Computed values

r2SCAN+D3(BJ) predicts that BaScGeF in P4/nmm, no. 129 (+2% equibiaxial strain in (110)) has a total energy per atom referenced to zero strain of 5.185 meV per atom and a ⟨σ_∥⟩ (tension positive) of 1.622 GPa.
PET-MAD-S 1.6 (machine-learned potential) gives Ge2STe in Cm, no. 8 (+1% equibiaxial strain in (001), other strain components zero) (remark: doubtful: it relaxed to a cell whose proportions differ from the given one's by over 8%) a total energy per atom referenced to zero strain of 1.134 meV per atom and a ⟨σ_∥⟩ (tension positive) of 0.688 GPa.
PET-MAD-S 1.6+D3(BJ) (machine-learned potential) gives Li2TiN2 in P-3m1, no. 164 (uniaxial ε_[1-100] = +2.4%, ε_⊥ = 0) a total energy per atom referenced to zero strain of 5.431 meV per atom and a uniaxial tensile stress (negative in compression) of 8.382 GPa.
SevenNet-l3i5 (machine-learned potential) gives wurtz-stannite Cu2CdSiSe4 (+3% axial strain in the [010] direction) a total energy per atom referenced to zero strain of 3.289 meV per atom and a uniaxial tensile stress (negative in compression) of 1.541 GPa.
DFT (LDA) predicts that Ga5AlP4As2 in P3m1, no. 156 (-2% axial strain in the [11-20] direction) has a total energy per atom referenced to zero strain of 3.384 meV per atom and a uniaxial tensile stress (negative in compression) of -2.649 GPa.
PET-OMat-S (machine-learned potential) predicts that Cd3HgTe4 in R3m, no. 160 (+2.25% axial strain in the [1-100] direction) has a total energy per atom referenced to zero strain of 2.126 meV per atom and a uniaxial tensile stress (negative in compression) of 0.855 GPa.
WC gives GaAl3As3Sb in Cm (-1% biaxial strain in the (100) plane) a total energy per atom referenced to zero strain of 2.290 meV per atom and a ⟨σ_∥⟩ (tension positive) of -1.513 GPa.
r2SCAN+D4 gives stibnite Sb2S3 (+1.5% equibiaxial strain in (001)) a total energy per atom referenced to zero strain of 2.101 meV per atom and a ⟨σ_∥⟩ (tension positive) of 0.895 GPa.
DFT-r2SCAN gives CaBiAsO6 in P312, no. 149 (+1% equibiaxial strain in (11-20), other strain components zero) a total energy per atom referenced to zero strain of 1.867 meV per atom and a ⟨σ_∥⟩ (tension positive) of 2.232 GPa.
DFT-r2SCAN predicts that 33R-SiC (-1% equibiaxial strain in (11-20)) has a total energy per atom referenced to zero strain of 3.762 meV per atom and a ⟨σ_∥⟩ (tension positive) of -5.913 GPa.
r2SCAN+D3(BJ) gives Ag2InBS4 in I-4 (+1% biaxial strain in the (001) plane) a total energy per atom referenced to zero strain of 0.790 meV per atom and a ⟨σ_∥⟩ (tension positive) of 0.632 GPa.
PBEsol+D3 gives GaAs (+1% equibiaxial strain in (110)) a total energy per atom referenced to zero strain of 2.118 meV per atom and a ⟨σ_∥⟩ (tension positive) of 1.500 GPa.
PET-OMat-S (machine-learned potential) predicts that Al2NP in P3m1 (-0.8% biaxial strain in the (11-20) plane) has a total energy per atom referenced to zero strain of 1.448 meV per atom and a ⟨σ_∥⟩ (tension positive) of -1.924 GPa.
DFT-r2SCAN predicts that zinc blende CdS in F-43m, no. 216 (+4.5% [110]/[001] shear strain) has a total energy per atom referenced to zero strain of 4.173 meV per atom and a shearing stress of 1.162 GPa.
DFT-r2SCAN gives LiCa2AgBr6 in R3, no. 146 (+3% axial strain in the [1-100] direction) a total energy per atom referenced to zero strain of 1.863 meV per atom and a uniaxial tensile stress (negative in compression) of 0.685 GPa.
DFT-PBEsol gives BeHgZnS3 in Imm2, no. 44 (+1.5% equibiaxial strain in (100), other strain components zero) a total energy per atom referenced to zero strain of 4.806 meV per atom and a ⟨σ_∥⟩ (tension positive) of 2.598 GPa.